- Pd3Al2 (space group I4/mmm): PET-OMat-S (machine-learned potential) lowest optical phonon at the zone centre (negative if imaginary) 89.93 cm⁻¹
- Ga5PAsSb3 (space group R3m), +0.5% uniaxial strain along [11-20]: r²SCAN lowest optical phonon at the zone centre (negative if imaginary) 37.43 cm⁻¹
- ordered Ca2NCl0.5I0.5 (space group R-3m, No. 166), under biaxial strain of -1.2% in the (11-20) plane: r²SCAN lowest optical phonon at the zone centre (negative if imaginary) 67.69 cm⁻¹
- Ag2Ba2S2Se (space group C2/m, No. 12), under biaxial strain of +3% in the (001) plane: HSE lowest optical phonon at the zone centre (negative if imaginary) 38.64 cm⁻¹
- Co3Ir3CrV (space group P-6m2, No. 187): r²SCAN (remark: doubtful) lowest optical phonon at the zone centre (negative if imaginary) 98.28 cm⁻¹
- Ru5NiCo2 (space group I4/mmm, No. 139): r²SCAN lowest optical phonon at the zone centre (negative if imaginary) 125.4 cm⁻¹
- CoCu2Ba2O2S2 (space group I4/mmm, No. 139), pressurized to 6 GPa: GGA-PBEsol lowest optical phonon at the zone centre (negative if imaginary) 85.85 cm⁻¹
- CoSi2 (space group I4/mcm, No. 140), pressurized to 1.5 GPa: HSE lowest optical phonon at the zone centre (negative if imaginary) 201.0 cm⁻¹
- Mo3CrZrTa (space group R3m, No. 160): PET-OMat-S (machine-learned potential) lowest optical phonon at the zone centre (negative if imaginary) 122.0 cm⁻¹
- InGa4P2As3 (space group R3m), +2.4% biaxial strain in the (0001) plane: GFN1-xTB (tight binding) lowest optical phonon at the zone centre (negative if imaginary) 33.68 cm⁻¹
- AuKCsAs (space group Ama2, No. 40): r²SCAN lowest optical phonon at the zone centre (negative if imaginary) 38.66 cm⁻¹
- TiSi3C4 (space group P-4m2, No. 115), pressurized to 16 GPa: GGA-PBEsol lowest optical phonon at the zone centre (negative if imaginary) 164.8 cm⁻¹, lattice thermal conductivity along the c axis at 300 K 40.88 W/(m K)